First-principles data

Formula  Space group  Functional  Result
Be1 F4 Li1 Rb1  P31c, #159  r2SCAN  volume 14.3 Å³ per atom
Os1 Sb2 Te1  P$\bar{1}$, #2  r2SCAN+rVV10  energy of formation -0.13 eV per atom
SrHgPb  P3m1  r2SCAN  density 8.73 g/cm³; energy above competing phases 39 meV/atom; cohesive energy 2.24 eV/atom; states at Fermi level 0.43 per eV per atom
F4 Fe1 Mn1  Pm, #6  r2SCAN+U  volume 12.2 Å³ per atom